Computed values

Pm-3m Sr3SnO(111) on P63mc Ru7B3(0001) was studied in r²SCAN+rVV10, where its interfacial work of separation equals 3.23 J/m², its shortest nearest-neighbour distance across the interface equals 2.78 Å and its junction contact potential equals -1.78 eV.

Within r²SCAN+rVV10, Fm-3m Au(110) deposited on Cmc2_1 Si2N2O(110), coincidence cell 3 (remark: this method failed a lab check: work of separation) is found to have an interfacial work of separation of 1.30 J/m².

Within r²SCAN+rVV10, R-3m KLuS2(0001) deposited on I-42d CuAlSe2(101), coincidence cell 2 is found to have an interfacial work of separation of 0.249 J/m², a shortest nearest-neighbour distance across the interface of 3.16 Å and an interface dipole Δ of -2.56 eV.

Within r²SCAN+rVV10, Pnma Pt3Ge2(001) deposited on Pnnm FeP2(010) (remark: this method failed a lab check: work of separation) is found to have an interfacial work of separation of 1.83 J/m².

Fm-3m Xe(110) on Immm Rb2PtS2(011) was studied in r²SCAN+rVV10, where its interfacial work of separation equals 0.139 J/m², its shortest nearest-neighbour distance across the interface equals 3.87 Å and its interface dipole Δ equals 0.0884 eV.

Within r²SCAN+rVV10, Cmcm ScSi(001) deposited on Pm-3m RbHgF3(110), coincidence cell 2 (remark: this method failed a lab check: work of separation) is found to have an interfacial work of separation of 2.53 J/m².

Within r²SCAN+rVV10, Fm-3m Au(111) deposited on Fm-3m Cs2ZrCl6(111) (remark: this method failed a lab check: work of separation) is found to have an interfacial work of separation of 0.373 J/m².

Fm-3m LaH2(111) deposited on Pnma NiSi(001) was studied in r²SCAN+rVV10, where its interfacial work of separation equals 2.16 J/m², its shortest nearest-neighbour distance across the interface equals 1.66 Å and its junction contact potential equals -2.01 eV.

Within r²SCAN+rVV10, I-42d CuGaSe2(101) on P-4m2 AlInAs2(100) [zincblende (110)] is found to have an interfacial work of separation of 0.883 J/m², a shortest nearest-neighbour distance across the interface of 2.27 Å and an interface dipole Δ of 0.0310 eV.

Pm-3m CoAl(110) deposited on Cmcm CaTi2O4(001) was studied in r²SCAN+rVV10, where its interfacial work of separation equals 2.22 J/m², its shortest nearest-neighbour distance across the interface equals 1.87 Å and its junction contact potential equals 2.08 eV.

Within r²SCAN+rVV10, Fm-3m Pt(111) deposited on I4/mmm VNi3(112), coincidence cell 4 is found to have an interfacial work of separation of 4.89 J/m², a shortest nearest-neighbour distance across the interface of 2.38 Å and a junction contact potential of 0.712 eV.

P4/nmm SrHBr(001) on P63/mmc MoS2(0001) was studied in r²SCAN+rVV10, where its interfacial work of separation equals 0.217 J/m², its shortest nearest-neighbour distance across the interface equals 3.41 Å and its interface dipole Δ equals 0.0311 eV.